We ran DFT (PBE) on ordered PbSn2S0.5Se2.5 in Cm and found that its volume per atom is 28.3 A^3/atom.
We ran Stillinger-Weber (force field) on ordered CdS0.6Se0.2Te0.2 in Imm2 (under 8 GPa pressure) and found that its volume per atom is 24.1 A^3/atom.
When Ce2GaSb4As in I4mm ((001) biaxial strain, ε = -1.2%) is calculated with DFT (r2SCAN), the volume per atom is 24.5 A^3/atom.
When BaLaFe2O6 in Fm-3m (uniaxial strain ∥ [111]: -3%) is calculated with DFT (PBEsol), the volume per atom is 11.2 A^3/atom.